When subsurface H_i in Mo(110) (the most weakly bound atom of an adsorbed layer of 14.3 H atoms/nm² (8 per cell), with the others left on the surface, most stable site up to 2.15 Å deep) is calculated with BEEF-vdW on rescaled rev-vdW-DF2 geometries (remark: the same calculation in rev-vdW-DF2 missed its lab check on pure metals), the energy relative to H on the surface is 1.07 eV.
When the reaction SiH3(OAc)(g) → SiH3(g) + OAc(g) is calculated with B2GP-PLYP-D3(BJ)//ωB97X-D3(BJ) (remark: not checked against measurements), the bond dissociation energy at 0 K is 4.83 eV.
We ran r2SCAN with semicore states on an O atom (bonded to 1 Ga and 2 Zn at 1.83 to 1.93 Å) in a-InGaZnO4 at a low density of 4.75 g/cm³ (defect-free, quenched sample 5) (remark: such values missed their lab check; a learned potential made the glass) and found that its quadrupole coupling C_Q of ¹⁷O is 4.63 MHz.
We ran r2SCAN+rVV10 on CH4 on the bare MgO(100) surface (coverage 0.71 per nm², intact) and found that its shortest nonbonded distance from adsorbate H to surface Mg is 2.56 Å and its largest change in C-H bond length on adsorption is 0.005 Å.
When the reaction O-H* + Hf(NMe2)4 → O-Hf(NMe2)3* + HNMe2 (Hf(NMe2)4 = tetrakis(dimethylamido)hafnium) at a full inhibitor layer of butylamine (bound by BuNH2 + OH* → C4H10N* + H2O; 4.2 per nm²) on a-HfO2 with an OH site density of 6.7 sites/nm² (1.19 nm² cell) is calculated with r2SCAN+rVV10 (remark: not checked against measurements; a surface atom is drawn up, over an unknown barrier; one patch of a glass that a learned potential made), the reaction energy (from the separated reactants to the adsorbed products) is 1.02 eV and the reaction energy (from the separated reactants to the separated products) is 1.06 eV.
When (CH3)3CN adlayer on the Si-terminated MoSi2(112) surface (tetragonal phase) (1.65 nm² cell) is calculated with rev-vdW-DF2, the work function (0.6 per nm²) is 4.16 eV, the mean Bader charge per adsorbate (0.6 per nm²) is -1.42 e, the work function (1.2 per nm²) is 3.87 eV, the mean Bader charge per adsorbate (1.2 per nm²) is -1.44 e, the work function (1.8 per nm²) is 3.58 eV and the mean Bader charge per adsorbate (1.8 per nm²) is -1.45 e.
When the step along [011] on the Al-ended (100) surface of NiAl (Pm-3m) (unreconstructed, one layer high, from the vicinal (3 -1 1) surface with terraces 6.1 Å wide, lowest-energy edge termination in PBEsol at midway chemical potentials, whose least coordinated atom is Al with 7 neighbours, with 1 fewer Al atom per period than the crystal and its terraces would have) is calculated with DFT (PBEsol) (remark: the same calculation in r2SCAN+rVV10 missed its lab check), the step formation energy per period (chemical potentials midway between the pure elements' limits) is 436 meV, the step formation energy per length (chemical potentials midway between the pure elements' limits) is 107.8 meV/Å, the step formation energy per period (Ni-rich, at pure Ni's chemical potential) is -243 meV and the step formation energy per period (Al-rich, at pure Al's chemical potential) is 1116 meV.
We ran harmonic transition-state theory on RPBE//rev-vdW-DF2 on the H-transfer step from adsorbed CH3CH2O to the Cu(111) surface, CH3CH2O* → CH3CHO* + H* and found that its log10 of the forward rate constant in s⁻¹ (200 °C) is 2.8, its log10 of the forward rate constant in s⁻¹ (300 °C) is 4.7, its log10 of the forward rate constant in s⁻¹ (400 °C) is 6.1 and its log10 of the backward rate constant in s⁻¹ (300 °C, per site at unit coverages) is 5.2.
When an O atom (bonded to 1 Si at 1.64 Å and 2 Hf at 2.14 to 2.16 Å; 0.4 Å into the amorphous SiO2 from the SiO2/HfO2 interface nearest the channel's upper face) in a stack of La-doped HfO2/SiO2 on Si(001) is calculated with PBEsol ΔSCF on HSE06 geometries (remark: atoms' shifts narrowly missed their lab check; one small model of the interface), the core-level O 1s binding-energy shift (relative to the mean line inside the amorphous SiO2 on the channel's upper face) is -0.47 eV, the initial-state part of the O 1s shift (relative to the mean line inside the amorphous SiO2 on the channel's upper face) is 0.13 eV and the final-state (screening) part of the O 1s shift (relative to the mean line inside the amorphous SiO2 on the channel's upper face) is -0.60 eV.
We ran scalar-relativistic r2SCAN on a free pair of neutral niobium and tungsten atoms (lowest electronic state found) and found that its energy of the next electron configuration found above the lowest (0.8 Å apart) is 0.90 eV, its energy of the next electron configuration found above the lowest (1.8 Å apart) is 0.19 eV and its energy of the next electron configuration found above the lowest (2 Å apart) is 0.05 eV.
We ran PBEsol ΔSCF on r2SCAN+rVV10 geometries on a C atom (bonded to 3 H and N; one of 2 alike) of intact adsorbed SiMe3(NMe2) on hydroxylated (001) surface of anatase TiO2 with 4.7 terminal OH groups per nm² (coverage 0.78 per nm²) (remark: not checked against measurements; the real surface's full reconstruction is left out; at best metastable, as a reacted form is lower) and found that its core-level C 1s binding-energy shift (relative to C bonded to 3 H and N in gaseous SiMe3(NMe2)) is -0.65 eV.
When a C atom (in CH3; bonded to 3 H, and to 3 W of the surface; one of 2 alike) of reacted HfCp2Me2 (split into C10H10Hf (on W) and 2 × CH3 (on W)) on pristine tungsten (110) substrate (coverage 0.88 per nm²) is calculated with RPBE ΔSCF on r2SCAN+rVV10 geometries (remark: its lab check passed, but had no case like this; other products may be lower), the core-level C 1s binding energy (from the Fermi level, calibrated to one measured line) is 284.40 eV.
We ran B2GP-PLYP-D3(BJ)//ωB97X-D3(BJ) on the gas-phase dissociative electron attachment e⁻ + InMe(NCO) → In(NCO) + CH3⁻ (remark: not checked against measurements) and found that its thermochemical threshold energy at 0 K is 0.59 eV.
We ran ωB97M-V/SMD//B3LYP-D4 with no outer waters on [Al(NCS)(H2O)5]²⁺ in aqueous solution (octahedral, singlet, ligand bound by 1 N; ligand, in any protonation state: thiocyanate) and found that its HOMO energy is -9.103 eV, its LUMO energy (may be a diffuse state) is 0.246 eV, its continuum solvation energy is -1057.1 kJ/mol and its dipole moment (about the center of mass) is 26.69 D.
When a pair made of oxygen-site sulfur and a hydrogen interstitial (S_O–H_i) in wurtzite zinc oxide (P63mc) (charge +1) is calculated with r2SCAN meta-GGA (remark: such values missed their lab check, which had only other elements), the initial-state Zn 2p binding-energy shift from the perfect crystal (one atom 1.9 Å from the defect's centre) is 1.90 eV, the initial-state Zn 2p binding-energy shift from the perfect crystal (one atom 2.5 Å from the defect's centre) is 0.67 eV, the initial-state Zn 2p binding-energy shift from the perfect crystal (mean over 2 atoms 2.6 Å from the defect's centre) is 0.89 eV, the initial-state Zn 2p binding-energy shift from the perfect crystal (one atom 3.3 Å from the defect's centre) is 0.94 eV, the initial-state Zn 2p binding-energy shift from the perfect crystal (mean over 2 atoms 3.5 Å from the defect's centre) is 0.57 eV and the initial-state Zn 2p binding-energy shift from the perfect crystal (one atom 4.2 Å from the defect's centre) is 0.62 eV.
When dissociation of adsorbed BH2OC(CH3)(CHC(CH3)(O)) into acac* and BH2* on Ir(211) (acac: acetylacetonate) is calculated with rev-vdW-DF2 (remark: this method missed its lab check; the barrier may be far too high, as the path may not begin at the reactant's lowest pose; the saddle is mainly another motion than the bond's breaking; further bonds break past the saddle), the energy of the transition state relative to the gas-phase reactant is -1.89 eV.
We ran HSE06-D3(BJ)//r2SCAN+rVV10 on the reaction Ge (second layer) + Si (top layer) → Ge (top layer) + Si (second layer) (direct exchange between the top two layers; the two bonded atoms swap places directly, with no adatom or vacancy to help) on clean Si(001)-2×1 (2.36 nm² cell) (remark: not checked against measurements; a bare dimer is flat rather than buckled in some state) and found that its reaction energy is -0.08 eV and its reaction energy (to the product, at the best site found) is -0.31 eV.
We ran r2SCAN+rVV10 on monoclinic (P21/c) ZrO2 with La on 12.5% of the cation sites and compensating vacancies on 3.12% of the O sites (clamped to the polar phase's (111) plane at +2% biaxial strain, in its own lowest orientation, one quasi-random Zr28La4O62 cell) and found that its mean Born effective charge of La is 4.33 e, its mean Born effective charge of Zr is 5.26 e and its mean Born effective charge of O is -2.66 e.
When the aqueous cleavage of the Si-N bond of Si(NH2)2F-NHSiH3 (a cluster model of silicon nitride) by H2O2 (keeping its O-O bond) (3 further explicit waters, etchant at 1 mol/L, associative path) is calculated with r2SCAN-D4/SMD//B3LYP-D4 (remark: this method missed its lab check), the Gibbs energy of the reactant complex relative to the separated reactants (25 °C) is 12.7 kJ/mol, the Gibbs energy of the first transition state relative to the separated reactants (Si-O forms, 25 °C) is 34.5 kJ/mol, the Gibbs energy of the first intermediate relative to the separated reactants (adduct, 25 °C) is 19.1 kJ/mol, the Gibbs energy of the second intermediate relative to the separated reactants (adduct, 25 °C) is 31.4 kJ/mol, the Gibbs energy of the third intermediate relative to the separated reactants (adduct, 25 °C) is -30.4 kJ/mol and the Gibbs energy of the fourth intermediate relative to the separated reactants (adduct, 25 °C) is -18.3 kJ/mol.
When one Ni adatom on free-standing monolayer 1H-MoS2 with two S vacancies, one per face at the closest possible separation, under 2% biaxial tensile strain (where it lands) is calculated with r2SCAN+rVV10 (remark: this method missed its lab check), the distance from the sheet's mid-plane is 1.72 Å.
When the reaction Mo(MeCp)(CO)2(NO) → Mo(MeCp)(CO)2(NO)* (between the inhibitors; Mo(MeCp)(CO)2(NO) = dicarbonyl(methylcyclopentadienyl)(nitrosyl)molybdenum) at a full inhibitor layer of bis(dimethylamino)dimethylsilane (bound by SiMe2(NMe2)2 → SiC4H12N* + C2H6N*; 1.1 per nm²) on bare TiN(100) (1.78 nm² cell, gas at 10 Pa) is calculated with transition-state theory on optB88-vdW//r2SCAN+rVV10 (remark: not checked against measurements; from a constrained structure, not a true saddle; its electronic state is in doubt; the top may be a constrained point on the way into the layer; with estimated vibrations), the log10 of the rate constant of the reaction from the adsorbed state in s⁻¹ (250 °C) is 2.5.
When free-standing monolayer h-BN with a divacancy (in a periodic sheet of 70 atoms) is calculated with r2SCAN+rVV10, the net spin moment is 0.00 μB, the radius of the widest straight channel through the sheet (to the nuclei) is 1.80 Å, the out-of-plane buckling is 0.03 Å and the largest displacement of an atom as the defect relaxes is 0.34 Å.
When Tc on Si's site in alpha-quartz SiO2 (P3221) (in its lowest form at each charge) is calculated with DD-r2SCAN (remark: the supercell may bias an open shell's anisotropy; not checked against measurements), the lowest principal value of the elastic dipole (positive if it expands the crystal) (charge -1, Fermi level at the valence band top) is 2.0 eV, the middle principal value of the elastic dipole (positive if it expands the crystal) (charge -1, Fermi level at the valence band top) is 6.4 eV and the highest principal value of the elastic dipole (positive if it expands the crystal) (charge -1, Fermi level at the valence band top) is 14.0 eV.
We ran a mean-field microkinetic model on optB88-vdW//rev-vdW-DF2 (worse than guessing on published processes) on thermal ALD of Rh on Rh(111) using Rh(acac)(CO)2 and N2O (doses: 10 Pa for 2 s then 100 Pa for 10 s, with 5 s purges, acac: acetylacetonate) (remark: this model missed its lab check; the model has no sink for the precursor's carbon, so any that stays limits growth; no growth of Rh, with solid C favoured; that may be false, as this functional puts deposition too far uphill; not yet steady) and found that its net Rh growth per cycle (100 °C) is 0.0066 atoms/nm².
When V-doped t-Hf0.5Zr0.5O2 (P42/nmc) with 12.5% of cation sites substituted and 3.12% of cation sites vacant for charge compensation (stress-free, one quasi-random Zr14Hf13V4O64 cell) is calculated with r2SCAN+rVV10 (remark: not checked against measurements; the tetragonal cell is distorted, and is tetragonal only on average), the shortest edge of the pseudocubic cell is 5.046 Å, the middle edge of the pseudocubic cell is 5.052 Å and the longest edge of the pseudocubic cell is 5.248 Å.
We ran rev-vdW-DF2 on r2SCAN+rVV10 geometries on one Al atom on free-standing monolayer InSe with one Se vacancy in the upper face (remark: the same calculation in r2SCAN+rVV10 missed its lab check) and found that its energy relative to the free atom (at the transition state for passing through) is -1.06 eV and its energy relative to an adatom on the pristine sheet (at the transition state for passing through) is 0.37 eV.
We ran CCSD(T)//ωB97X-D3(BJ) on the gas-phase electron-impact dissociative ionization GeCl(NH2)2 + e⁻ → Cl⁺ + Ge(NH2)2 + 2e⁻ (remark: not checked against measurements) and found that its thermochemical threshold energy at 0 K is 14.86 eV.
We ran rev-vdW-DF2 on the reaction CHNH2* → NH2* + CH* on Ni/Si-terminated NiSi(010) (axes b < a < c) (remark: this method missed its lab check) and found that its activation barrier from the adsorbed reactant is 0.97 eV.
We ran r2SCAN+rVV10//rev-vdW-DF2 on the reaction N(CH3)2* + O* → CH3NCH2* + OH* on Ru(0001) (remark: not checked against measurements) and found that its reaction energy (each species adsorbed separately) is 0.44 eV.
When gaseous SiF3(Me-amd) (name: (N,N'-dimethylacetamidinato)trifluorosilane) is calculated with binary-encounter-Bethe (BEB) theory on Hartree-Fock orbitals with an ωB97M-V threshold (remark: not checked against measurements), the total electron-impact ionization cross section at 70 eV is 16.9 Å², the total electron-impact ionization cross section at 100 eV is 17.4 Å², the total electron-impact ionization cross section at 200 eV is 14.8 Å², the total electron-impact ionization cross section at 500 eV is 9.23 Å² and the total electron-impact ionization cross section at 1000 eV is 5.73 Å².
When an H atom (neighbours In at 1.81 Å (which has 4 O), In at 1.97 Å (4 O); nearest O at 2.69 and 2.74 Å) at an O vacancy holding one H (charge -1; as H on metal; the missing O was bonded to 3 In; nearest metals In at 1.6 Å, In at 2.1 Å, Ga at 3.1 Å, In at 3.5 Å and In at 3.6 Å) in indium gallium oxide (amorphous, 1 In per 1 Ga) is calculated with r2SCAN meta-GGA (remark: such values missed their lab check, which had only other elements; a learned potential made the glass; it may ionize in a larger cell; metals trap two of the electrons, and in HSE06 such forms are almost never as stable as charge +1), the quadrupole coupling C_Q of ²H is 0.064 MHz and the field-gradient asymmetry η is 0.17.
When the reaction [C6H5N]H* + Ru(EtCp)2 → [C6H5N]Ru(EtCp)* + EtCpH (Ru(EtCp)2 = bis(ethylcyclopentadienyl)ruthenium) at a full inhibitor layer of aniline (bound by aniline + OH* → C6H6N* + H2O; 4.5 per nm²), less one molecule per cell, on a-Al2O3 with an OH site density of 7.2 sites/nm² (1.11 nm² cell) is calculated with optB88-vdW//r2SCAN+rVV10 (remark: not checked against measurements; one patch of a glass that a learned potential made; the slab has a lower form), the reaction energy (from the separated reactants to the adsorbed products) is 1.87 eV and the reaction energy (from the separated reactants to the separated products) is 1.94 eV.